First-principles data

[ωB97M-V/SMD//B3LYP-D4 with no outer waters and a literature proton hydration energy] the aqueous equilibrium [Fe(C10H13N2O8)(H2O)] ⇌ [Fe(C10H12N2O8)(H2O)]⁻ + H⁺, ligand, in any protonation state: ethylenediaminetetraacetate (remark: this method missed its lab check; the method's mean absolute error on like measurements is 4.1 log units): pKa (25 °C) = -4.2, Δ_rG⦵(25 °C) = -24.1 kJ/mol
[ωB97M-V/SMD//B3LYP-D4 with 12 explicit outer waters] formation of neutral [Co(C3H2O4)(OH)(H2O)3] and H⁺ from the [Co(C3H2O4)(H2O)4]⁺ cation in water, ligand, in any protonation state: malonate (remark: this method missed its lab check; the method's mean absolute error on like measurements is 1.6 log units; a structure keeps a stray imaginary mode): pKa (25 °C) = 5.5, Δ_rG⦵(25 °C) = 31.7 kJ/mol
[r²SCAN-D4/SMD//B3LYP-D4 with 12 explicit outer waters] the aqueous equilibrium [Sn(C3H3O4)(H2O)3]⁺ ⇌ [Sn(C3H2O4)(H2O)2] + H2O + H⁺, ligand, in any protonation state: malonate (remark: the same calculation in ωB97M-V/SMD missed its lab check; the method's mean absolute error on like measurements is 2.6 log units): pKa (25 °C) = 1.8
[r²SCAN-D4/SMD//B3LYP-D4 with no outer waters and a literature proton hydration energy] the aqueous equilibrium [Zr(H2PO4)(OH)(H2O)6]²⁺ ⇌ [Zr(HPO4)(OH)(H2O)4]⁺ + 2 H2O + H⁺, ligand, in any protonation state: phosphate (remark: the same calculation in ωB97M-V/SMD missed its lab check; the method's mean absolute error on like measurements is 4.0 log units): pKa (25 °C) = -4.9
[r²SCAN-D4/SMD//B3LYP-D4 with no outer waters and a literature proton hydration energy] formation of neutral [Pb(C6H4O2)(H2O)2] and H⁺ from the [Pb(C6H5O2)(H2O)2]⁺ cation in water, ligand, in any protonation state: catecholate (remark: the same calculation in ωB97M-V/SMD missed its lab check; the method's mean absolute error on like measurements is 4.0 log units): pKa (25 °C) = 3.1
[r²SCAN-D4/SMD//B3LYP-D4 with no outer waters and a literature proton hydration energy] the aqueous equilibrium [Ca(C2H6O7P2)(H2O)5] + H2O ⇌ [Ca(C2H5O7P2)(H2O)6]⁻ + H⁺, ligand, in any protonation state: 1-hydroxyethane-1,1-diphosphonate (remark: the same calculation in ωB97M-V/SMD missed its lab check; the method's mean absolute error on like measurements is 4.0 log units): pKa (25 °C) = 9.4
[ωB97M-V/SMD//B3LYP-D4 with no outer waters and a literature proton hydration energy] the aqueous equilibrium [Pt(C3H3O4)(H2O)3]⁺ ⇌ [Pt(C3H2O4)(H2O)2] + H2O + H⁺, ligand, in any protonation state: malonate (remark: this method missed its lab check; the method's mean absolute error on like measurements is 4.1 log units; a structure keeps a stray imaginary mode): pKa (25 °C) = -6.3, Δ_rG⦵(25 °C) = -36.1 kJ/mol
[r²SCAN-D4/SMD//B3LYP-D4 with no outer waters and a literature proton hydration energy] aqueous deprotonation step [Ru(C10H12N2O8)(H2O)]⁻ → [Ru(C10H12N2O8)(OH)]²⁻ + H⁺, ligand, in any protonation state: ethylenediaminetetraacetate (remark: the same calculation in ωB97M-V/SMD missed its lab check; the method's mean absolute error on like measurements is 4.0 log units): pKa (25 °C) = 10.8
[ωB97M-V/SMD//B3LYP-D4 with no outer waters and a literature proton hydration energy] the aqueous equilibrium [La(C2H4NO2)(H2O)8]²⁺ ⇌ [La(C2H4NO2)(OH)(H2O)7]⁺ + H⁺, ligand, in any protonation state: glycinate (remark: this method missed its lab check; the method's mean absolute error on like measurements is 4.1 log units): pKa (25 °C) = 11.6, Δ_rG⦵(25 °C) = 66.4 kJ/mol
[LC-ωPBE-D3(BJ)/SMD//B3LYP-D4 with no outer waters and a literature proton hydration energy] the aqueous equilibrium [Au(CH2N5)(H2O)] ⇌ [Au(CH2N5)(OH)]⁻ + H⁺, ligand, in any protonation state: 5-aminotetrazolate (remark: the same calculation in ωB97M-V/SMD missed its lab check; the method's mean absolute error on like measurements is 4.1 log units): pKa (25 °C) = 6.5
[ωB97M-V/SMD//B3LYP-D4 with no outer waters and a literature proton hydration energy] aqueous reaction [Ag(C2O4)(H2O)2]⁻ → [Ag(C2O4)(OH)]²⁻ + H2O + H⁺, ligand, in any protonation state: oxalate (remark: this method missed its lab check; the method's mean absolute error on like measurements is 4.1 log units): pKa (25 °C) = 11.8, Δ_rG⦵(25 °C) = 67.3 kJ/mol
[PBE0-D3(BJ)/SMD//B3LYP-D4 with no outer waters and a literature proton hydration energy] aqueous-phase deprotonation [TiO(C4H6O6)(H2O)4]²⁺ → [Ti(C4H5O6)(OH)2(H2O)2]⁺ + H⁺ + H2O, ligand, in any protonation state: L-tartrate (remark: the same calculation in ωB97M-V/SMD missed its lab check; the method's mean absolute error on like measurements is 4.1 log units): pKa (25 °C) = -6.3